{"formula": "ZrRh6Si4", "sg": "P-6m2", "xc": "r²SCAN", "unscreened plasma energy of free electrons [eV]": 3.33, "least unscreened plasma energy over polarisations [eV]": 3.07, "lowest plasmon [eV]": 19.43, "sunlight absorbed by an opaque piece [%]": 46, "daylight through a 10 nm film [%]": 22, "width of hyperbolic range [eV]": 0.00}
{"formula": "MgRh2Ga2", "sg": "No. 127", "xc": "r²SCAN", "unscreened plasma energy of free electrons [eV]": 5.09, "least unscreened plasma energy over polarisations [eV]": 4.59, "lowest plasmon [eV]": 16.34, "plasmonic quality −ε1/ε2 at 633 nm": 0.24, "sunlight absorbed by an opaque piece [%]": 43, "daylight through a 10 nm film [%]": 34}
{"formula": "BaPd3As2", "sg": "No. 12", "xc": "r²SCAN", "unscreened plasma energy of free electrons [eV]": 2.96, "least unscreened plasma energy over polarisations [eV]": 2.30, "lowest plasmon [eV]": 11.68, "plasmonic quality −ε1/ε2 at 633 nm": 0.27, "sunlight absorbed by an opaque piece [%]": 44, "daylight through a 10 nm film [%]": 40}
{"formula": "NbNi2Pd", "sg": "No. 59", "xc": "r²SCAN", "unscreened plasma energy of free electrons [eV]": 3.57, "least unscreened plasma energy over polarisations [eV]": 2.85, "lowest plasmon [eV]": 10.11, "sunlight absorbed by an opaque piece [%]": 40, "daylight through a 10 nm film [%]": 12, "width of hyperbolic range [eV]": 0.00}